Si-site Ga (site 3 of 4) in ordered Hf0.5Ti0.5Si2 (space group Amm2, No. 38) (doped with 25% gallium) was studied in r2SCAN+rVV10, where its DOS within ~0.4 eV of EF equals 0.283 states/eV per atom. Within PBEsol, TaNbCo4 (space group F-43m) is found to have a DOS within ~0.4 eV of EF of 1.440 states/eV per atom, a spin polarization near EF of -7.15 % and a highest spin magnetic moment among all atomic sites of 0.258 Bohr magnetons.